Calculated properties

optB88-vdW run on Sb2Te3 (Pnma, orthorhombic) finished: electron band mass = 0.20 m_0
DFT-PBE run on CsHoCoSe3 (Cmcm, orthorhombic) finished: average volume per atom = 30.2 Å3/atom
PET-OMat-S (machine-learned potential) run on Pt2GeSi (Pmc21), +2% biaxial strain in the (001) plane, other dimensions held finished: E(ε) − E(0) = 12.03 meV/atom, average in-plane stress (σ_xx + σ_yy)/2 (tensile > 0) = 5.609 GPa
DFT (LDA) run on Ba3TaTi2O9 (P4/mmm) (remark: doubtful: it includes the strain energy of another functional's geometry) finished: formation energy per atom = -3.44 eV/atom